Q: What does HSEsol give for ordered AlSb₀.₆As₀.₄ (Cm, monoclinic) (+1.5% biaxial strain in the (001) plane)?
A: The theoretical band gap is 1.6 eV.

Task: estimate the evGW0@r2SCAN result for alpha-SnS (Pnma) (+1% biaxial strain in the (100) plane) (remark: doubtful: the result may owe much to the strain of another method's geometry).
Answer: theoretical band gap 1.5 eV
Experimentally, unstrained SnS (Pnma) has a band gap of 1.08 eV (300 K, optical absorption).

Task: estimate the HSE06 result for Ti₂AlN MAX phase (+3.38% shear strain between [0001] and [11-20]).
Answer: theoretical band gap 0.0 eV
Experimentally, unstrained Ti2AlN (MAX phase, P63/mmc) has a band gap of 0 eV (a metal, no gap).

Task: estimate the HSE06 result for Cd₂HgZnTe₄ (R3m, rhombohedral).
Answer: theoretical band gap 1.0 eV

Q: What does LDA give for Ba₂OsBiO₆ (R3̄, rhombohedral) (+1.5% uniaxial strain along [1-100]) (remark: not the ground state)?
A: The theoretical band gap is 0.0 eV.

Q: What does HSE06 give for LaZrCo₂Sn₂ (P3̄m1, trigonal)?
A: The theoretical band gap is 0.0 eV.

Q: What does PBE0 give for Rb₂BiIO₆ (Fm3̄m, cubic) (on the lattice of K2BiIO6)?
A: The theoretical band gap is 3.2 eV.

Task: estimate the HSE06 result for InAlTe2 (R-3m).
Answer: theoretical band gap 0.0 eV

Task: estimate the HSE06 result for VAu (P4/nmm, tetragonal) (at 16 GPa).
Answer: theoretical band gap 0.0 eV

Task: estimate the optB88-vdW result for LaCoP (I41md).
Answer: theoretical band gap 0.0 eV

Q: What does HSEsol give for PtNi2Si4 (R-3m) (at 3 GPa)?
A: The theoretical band gap is 0.0 eV.

Task: estimate the HSE06 result for cubic dicalcium silicide (+3% uniaxial strain along [001]).
Answer: theoretical band gap 1.0 eV
In the lab, unstrained Ca2Si (Pnma) shows a band gap of 0.9 eV (298 K).

Q: What does HSEsol give for ZrNiZnAl (P-6m2)?
A: The theoretical band gap is 0.0 eV.

Task: estimate the HISS result for Ag₂MgGeSe₂Te₂ (C2, monoclinic).
Answer: theoretical band gap 1.4 eV

Q: What does SCAN0 give for ordered Mg₀.₇₅Hg₀.₂₅Se (P4̄3m, cubic)?
A: The theoretical band gap is 3.1 eV.

Task: estimate the DD-PBE0+SOC result for Au₂MgSiS₄ (Pmn2₁, orthorhombic).
Answer: theoretical band gap 2.8 eV

Q: What does HSE06 give for Cs₄ZnP₂ (R3̄m, rhombohedral)?
A: The theoretical band gap is 1.4 eV.

Task: estimate the HSE06 result for R-phase bismuth ferrite (+1% biaxial strain in the (10-10) plane).
Answer: theoretical band gap 3.6 eV

Q: What does GW (G0W0 from HSE06) give for ZnGaSbTe (R3m, rhombohedral)?
A: The theoretical band gap is 1.6 eV.

Q: What does HISS give for Sc₂ZrIn (P4/mmm, tetragonal)?
A: The theoretical band gap is 0.0 eV.

Q: What does HSE06 give for BaCuAgSnGe (C2, monoclinic) (on the lattice of BaAuAgSnGe)?
A: The theoretical band gap is 0.0 eV.

Task: estimate the HSE06 result for LaY₃PSbBi₂ (Pm, monoclinic).
Answer: theoretical band gap 0.0 eV

Q: What does HSE06 give for GeSi₅ (P3m1, trigonal) (at 1 GPa)?
A: The theoretical band gap is 1.1 eV.

Q: What does rev-vdW-DF2 give for Co3Ag2Cu (C2/m)?
A: The theoretical band gap is 0.0 eV.